First-principles data

When B1 Si2 Ti6 in P$\bar{6}$2m, #189 is calculated with rSCAN, the density of states N(E) averaged over approximately E$_{F}$ ± 0.4 eV is 0.640 states/eV per atom.

We ran PBE+D3(BJ) on Hf1 Nb1 S8 Ta1 Zr1 in Pm, #6 (2/2 SL) and found that its density of states N(E) averaged over approximately E$_{F}$ ± 0.4 eV is 0.368 states/eV per atom.

We ran AM05 on Ge1 Si1 Ti1 Zr1 in P2$_{1}$, #4 (2/2 SL) and found that its density of states N(E) averaged over approximately E$_{F}$ ± 0.4 eV is 0.392 states/eV per atom.

We ran LDA on Ba1 O6 Ru1 Sr1 Ti1 in P4mm, #99 (1/1 SL) (remark: doubtful) and found that its density of states N(E) averaged over approximately E$_{F}$ ± 0.4 eV is 0.371 states/eV per atom and its largest on-site spin moment is 0.000 μ_B.

We ran LDA on Al1 Ga3 N2 Sb2 in Cm, #8 and found that its density of states N(E) averaged over approximately E$_{F}$ ± 0.4 eV is 0.216 states/eV per atom.

When C2 N2 Nb3 Ta1 in Pmm2, #25 (1/1 SL) is calculated with LAK, the density of states N(E) averaged over approximately E$_{F}$ ± 0.4 eV is 0.401 states/eV per atom.

We ran GGA-PBEsol on As1 Mn2 Sb1 in P$\bar{6}$m2, #187 (1/1 SL) and found that its density of states N(E) averaged over approximately E$_{F}$ ± 0.4 eV is 0.716 states/eV per atom, its near-E$_{F}$ spin polarization is -26.11 % and its largest on-site spin moment is 2.765 μ_B.

When C1 N1 Nb2 in P4/nmm, #129 is calculated with GGA-PBE, the density of states N(E) averaged over approximately E$_{F}$ ± 0.4 eV is 0.409 states/eV per atom.